First-principles data

With DFT-PBEsol, we obtain for IrMn (space group P4/mmm) (+2.4% biaxial strain in the (001) plane) a density of states N(E) averaged over approximately EF ± 0.4 eV of 1.012 states/eV per atom, a maximum spin magnetic moment on a single atom of 2.338 μ_B, an elastic strain energy of 17.48 meV atom⁻¹ and an average in-plane normal stress (+ tensile, − compressive) of 8.746 GPa.
Calculations on Ge₅SiP₆ (space group Cm) with PBE+D3(BJ) yield a computed minimum vertical band gap of 0.447 eV.
Calculations on GeTiO₄ (space group Cmmm) with SevenNet-0 (machine-learned potential) yield a mean atomic volume of 10.3 Å3/atom.
Calculations on AgHgPtGd (space group F4̄3m) with DFT-PBE yield a density of states N(E) averaged over approximately EF ± 0.2 eV of 0.578 states/eV per atom, a mean Fermi speed of 6.144 10⁵ m/s, a spin polarization near EF of -0.37 % and a maximum spin magnetic moment on a single atom of 6.797 μ_B.